{"formula": "InAlP2", "sg": "P-4m2, tetragonal", "case": "silicon interstitial", "xc": "r2SCAN meta-GGA", "nearest-neighbour distance dNN of Si (neighbour: P), charge +3 [Å]": 2.30, "nearest-neighbour distance dNN of Si (neighbour: P), charge 0 [Å]": 2.26, "nearest-neighbour distance dNN of Si (neighbour: P), charge -1 [Å]": 2.25, "nearest-neighbour distance dNN of Si (neighbour: P), charge -2 [Å]": 2.25}